Computed values

formula  symmetry  system  method  remark  result  experimental value
Mg2Ag  I4/mmm  Cd substituting for Mg, 1 in 18  PET-MAD-S 1.6 (machine-learned potential)  -  substitutional energy -0.03 eV  -
L10 PdPt  P4/mmm, No. 123  (1 1 0) slab, thickness t = 17.5 Å  r2SCAN+rVV10  -  near-Fermi-level density of states (DOS, window half-width ≈ 0.2 eV) 1.769 states/eV per atom  -
Ga3PAs2  Imm2  (010) surface, 17.8 Å film  r²SCAN  -  electron affinity 4.02 eV  -
ordered BiSbS$_{1.5}$Te$_{1.5}$  -  Pb on the Sb site (Pb$_{Sb}$) (site 1 of 2) in a sheet, 1/4 substitution  PW91  doubtful  work function Φ 5.59 eV  -
Lu$_2$TaAsO$_8$  Cm, No. 8  -  GGA-PBEsol  -  mean Lu–neighbor distance (8 nearest neighbors) 2.407 Å  -
GaInN2  P3m1  -  SevenNet-0+D3(BJ) (machine-learned potential)  -  elastic stiffness coefficient c$_{44}$ 54.90 GPa; isotropic Poisson ratio (VRH) 0.319; longitudinal wave speed c$_L$ in a polycrystal 6.035 km/s; transverse sound velocity v$_t$ of the polycrystalline aggregate 3.113 km/s; Debye characteristic temperature from elastic data 435.0 K  -
ZrN  P6$_3$/mmc, No. 194  (10$\bar{1}$0) slab, thickness t = 5.5 Å  GGA-PBE  -  work function Φ 3.45 eV  ZrN (Fm-3m): work function = 3.9 eV
HfO2  Pca21  (100) surface, 10.4 Å film  GGA-PBE  doubtful: it includes the strain energy of another functional's geometry  γ$_{surf}$ 1.26 J/m^2  -